First-principles data

Compound & System & Method & Remark & Result \\
\hline
C-type Ho$_{2}$O$_{3}$(100) on a monoclinic Zn$_{3}$Mo$_{2}$O$_{9}$(001) substrate & - & r2SCAN+rVV10 & - & separation work 1.37 J/m^2; shortest interatomic distance across the interface 1.94 Å; interface dipole barrier 0.31 eV \\
Pu2C3-type Y$_{2}$C$_{3}$(100) on a cubic KNiF$_{3}$(100) substrate & - & r2SCAN+rVV10 & - & shortest interatomic distance across the interface 2.25 Å; interface dipole barrier -0.79 eV \\
Pm-3m Ni3Si(111) on R-3m YOF(0001) & - & r2SCAN+rVV10 & - & shortest interatomic distance across the interface 2.27 Å; interface dipole barrier 0.92 eV \\
junction between GaAs and Ga$_{0.25}$Al$_{0.75}$As, (110) orientation, at the in-plane lattice constant of GaAs & - & HSE06 + spin-orbit coupling & - & E$_{c}$(Ga0.25Al0.75As) - E$_{c}$(GaAs) 0.219 eV; E$_{v}$(GaAs) - E$_{v}$(Ga0.25Al0.75As) 0.431 eV; theoretical band gap of GaAs 1.304 eV; theoretical band gap of Ga0.25Al0.75As 1.954 eV \\
MoZr on a-Al$_{2}$O$_{3}$ & - & DFT-r2SCAN & a learned potential made the glass; this method failed a lab check: effective work function on HfO₂ & Φ$_{m}$,eff 3.776 eV \\
YRh on GaN(000-1) & - & DFT-r2SCAN & - & interface energy per unit area 0.90 J/m^2 \\
hexagonal praseodymium (0001)/cubic rubidium hexachloroplatinate (110) interface & - & r2SCAN+rVV10 & this method failed a lab check: work of separation & separation work 2.10 J/m^2 \\
crystalline Pt$_{3}$Nb on a-HfO$_{2}$ & - & r2SCAN with HSE06 band edges & a learned potential made the glass; doubtful & p-SBH 3.342 eV \\
I4/mmm TiH2(112) on P-4m2 Si3Ge(112) [diamond structure (110)] & - & r2SCAN+rVV10 & this method failed a lab check: work of separation & separation work 1.85 J/m^2 \\
crystalline Re$_{3}$Ta on a-Al$_{2}$O$_{3}$, interfacial oxygen 4.5 nm⁻² & - & DFT-r2SCAN & a learned potential made the glass & Φ$_{m}$ of the separated electrode 5.099 eV; unrelaxed work of separation 2.144 J/m^2 \\
arsenic replacing silicon at the interface between TiN(001) and Si(001) & 1.35·10¹⁴ at./cm² & DFT-HSE06 & a coarse k-mesh; an idealized interface; the same calculation in r2SCAN failed its lab check & n-SBH shift relative to the undoped interface -0.30 eV \\
largely disordered LuTi on a-ZrO$_{2}$, interfacial oxygen 4.5 nm⁻² & - & r2SCAN with HSE06 band edges & a learned potential made the glass; doubtful & p-SBH 4.443 eV \\
crystalline V$_{3}$YN$_{4}$ on a-ZrO$_{2}$ & - & DFT-r2SCAN & a learned potential made the glass & Φ$_{m}$ of the separated electrode 2.834 eV; unrelaxed work of separation 2.089 J/m^2 \\
CuPd(110) on Li-ended LiAlO2(101) (γ-LiAlO2 structure) & - & r2SCAN+rVV10 with HSE06 band edges & - & n-SBH 3.07 eV \\
orthorhombic PtF$_{4}$(110) with an orthorhombic ZrSi(111) overlayer & - & r2SCAN+rVV10 with HSE06 band edges & this method failed a lab check: a barrier's change between two metals on one substrate & n-SBH 1.09 eV; p-SBH 2.21 eV \\
Na interstitial at the Si(001)/SiO$_{2}$ interface, dimer-containing model & 0.42·10¹⁴ at./cm² & DFT-r2SCAN & an idealized interface; this method failed its lab check & energy of segregation from the silicon interior to the interface -3.06 eV \\
junction between PbSnO$_{3}$ and LaY$_{0.5}$Ga$_{0.5}$O$_{3}$, (001) orientation, at the in-plane lattice constant of PbSnO$_{3}$ & - & a dielectric-dependent hybrid + spin-orbit coupling & - & E$_{v}$(PbSnO3) - E$_{v}$(LaY0.5Ga0.5O3) 0.720 eV; theoretical band gap of PbSnO$_{3}$ 3.003 eV; theoretical band gap of LaY0.5Ga0.5O3 6.668 eV \\
tetragonal LaOF(001) on a cubic TaC(100) substrate & - & r2SCAN+rVV10 & this method missed its lab check & film material's bulk static relative permittivity normal to the interface 10.7; optical permittivity ε$_{opt}$ of the film material (bulk crystal, along the film normal) 3.15 \\
film of tetragonal CdSnP$_{2}$(110) on tetragonal CdSnAs$_{2}$(110) & - & DFT-HSE06 & not checked against measurements & E$_{v}$(CdSnP$_{2}$) - E$_{v}$(CdSnAs$_{2}$) -0.41 eV; E$_{c}$(CdSnP$_{2}$) - E$_{c}$(CdSnAs$_{2}$) 0.60 eV \\
film of tetragonal MnF$_{2}$(100) on hexagonal AlN(10$\bar{1}$0) & - & r2SCAN+rVV10 with HSE06 band edges & - & E$_{v}$(MnF$_{2}$) - E$_{v}$(AlN) -0.33 eV; E$_{c}$(MnF$_{2}$) - E$_{c}$(AlN) -1.16 eV \\
α-SnWO$_{4}$(100) with a monoclinic Ni$_{3}$Sn$_{4}$(100) overlayer & - & r2SCAN+rVV10 with HSE06 band edges & this method failed a lab check: a barrier's change between two metals on one substrate & n-SBH 0.17 eV; p-SBH 1.60 eV \\
RuO$_{2}$ deposited on ZnSe(001) & - & DFT-r2SCAN & - & interface energy per unit area 0.14 J/m^2 \\
CoSi$_{2}$ deposited on BAs(001) & - & r2SCAN with HSE06 band edges & this method failed a lab check: a barrier's change between two contacts on one III–V crystal; this method failed a lab check: a barrier's change between two nitrides or other such compounds on Si or Ge & n-SBH 1.62 eV; p-SBH 0.14 eV \\
Pt in place of Ti at the interface of TiC(111) on 4H-SiC(000-1) & 3.05×10¹⁴ per cm² & DFT-HSE06 & the cell has a built-in field; a lone dopant may differ; an idealized interface; the same calculation in r2SCAN failed its lab check on Si and Ge & n-type SBH 1.57 eV; Schottky barrier height to p-type material, φ$_{Bp}$ 1.57 eV \\